Computed values

[harmonic transition-state theory on rev-vdW-DF2] SiCl3OC(CH3)(CHC(CH3)(O))* → SiCl2OC(CH3)(CHC(CH3)(O))* + Cl* on the Si-terminated PtSi(011) surface (b < a < c) (remark: this method missed its lab check on barriers; a lower, chelated state may have been missed): log10(kf/s⁻¹) at 200 °C = 3.2, log10(kf/s⁻¹) at 300 °C = 4.8, log10(kf/s⁻¹) at 400 °C = 5.9
[scalar-relativistic r2SCAN] isolated neutral Hg–Hg atom pair, lowest-lying state found, measured from the free-atom dissociation limit (remark: not checked against measurements): interaction energy at a separation of 2.8 Å = 0.058 eV, interaction energy at a separation of 3 Å = -0.046 eV
[r2SCAN+rVV10//rev-vdW-DF2] reaction Ir(CH2CHCHCH2)Cp(g) + 3 CH3OH(g) → Ir(s) + 9/2 C2H2(g) + 3 CO(g) + 7 H2(g) (remark: this method missed its lab check, putting depositions too far uphill): reaction energy from total electronic energies = 14.82 eV, reaction free energy at 200 °C with each gas at 1 bar = 5.90 eV, reaction free energy at 300 °C with each gas at 1 bar = 4.43 eV, reaction free energy at 400 °C with each gas at 1 bar = 2.94 eV
[RPBE//rev-vdW-DF2] the reaction OH* → H* + O* on Al-terminated γ-TiAl(110) (remark: not checked against measurements): ΔE_rxn (species adsorbed separately) = -1.02 eV
[DD-PBE0 on HSE06 geometries] diamond cubic silicon (Fd-3m), N_{Si}–B_{Si} center, charge -1, spin 1/2, about C3v symmetry, nucleus: Si with 4 Si at 2.36 Å, 5.59 Å from the atom with the most spin, mean of 3 alike (remark: sensitive to the k-mesh): spin-up minus spin-down electron count in the atom's Voronoi cell = 0.016 electrons
[rev-vdW-DF2 with HSE06 band edges] ZrO2 (Pca21), interstitial H, with the pure elements as reservoirs (remark: a lower state may be missing; not checked against measurements): formation energy with the Fermi level at midgap = 0.23 eV, energetically most favorable charge state, Fermi level halfway between VBM and CBM = 1 e
[transition-state theory on optB88-vdW//r2SCAN+rVV10] clean Ru(0001), reaction RuO4 → RuO3* + O* at a full inhibitor layer of 2,2,6,6-tetramethyl-3,5-heptanedione (enol) (bound by Hthd → C11H19O2* + ½ H2; 1.9 per nm²), A = 1.57 nm², P = 10 Pa (remark: not checked against measurements; from a constrained structure, not a true saddle; other bonds change too; the inhibitors move aside, over an unknown barrier; the top may be a constrained point on the way into the layer; with estimated vibrations): log10 of the reverse rate constant in s⁻¹ at 250 °C = -27.2
[vdW-DF2] Hf(MeCp)2Me(OMe) adsorbed on W(110), with half a layer of O in threefold hollows (2×1), non-dissociative adsorption, θ = 0.59 nm⁻² (remark: not checked against measurements; at best metastable, as a reacted form is lower in r2SCAN+rVV10): adsorbate binding energy Eb (more negative = stronger binding) = -0.82 eV
[transition-state theory on optB88-vdW//r2SCAN+rVV10] Cu2O(100) with 5.6 bridging OH per nm² (a model of copper's native oxide), reaction [C4H9S]* + Ru(EtCp)2 → EtCp* + [C4H9S]Ru(EtCp) (Ru(EtCp)2 = bis(ethylcyclopentadienyl)ruthenium) at a full inhibitor layer of butanethiol (bound by BuSH + OH* → C4H9S* + H2O; 5.6 per nm²), 1.43 nm² cell, gas at 10 Pa (remark: not checked against measurements; a surface atom is drawn up, over an unknown barrier; an inhibitor lifts off the surface, over an unknown barrier; crowded by its periodic images; from a constrained structure, not a true saddle; with estimated vibrations): Arrhenius activation energy of the reaction from the adsorbed state at 250 °C = 6.10 eV, log10[k(250 °C)/s⁻¹] for the adsorbed precursor state reacting = -44.7
[DFT-LDA] perovskite compound BaZrO3, (001) epitaxial film at a biaxial misfit strain of -3%, I4/mcm phase (remark: not checked against measurements): total-energy difference (strained minus stress-free cell) = 115.0 meV per formula unit, ½(σ11 + σ22) in the film plane (positive when tensile) = -9.5 GPa
[ωB97M-V//ωB97X-D3(BJ)] gaseous Nb(NtBu)H2⁻, triplet, anion of: (tert-butylimido)dihydridoniobium (remark: the singlet is spin-contaminated, so the true gap is probably about twice this): E(singlet) − E(triplet) = 0.22 eV
[r2SCAN meta-GGA] amorphous InGaZnO4 cooled from the melt at 270 K/ps, Ga atom (bonded to 4 O at 1.81 to 1.86 Å), pristine, quenched model 3 (remark: such values missed their lab check; a learned potential made the glass): ⁷¹Ga quadrupole coupling constant (C_Q) = -8.8 MHz, η (EFG) = 0.50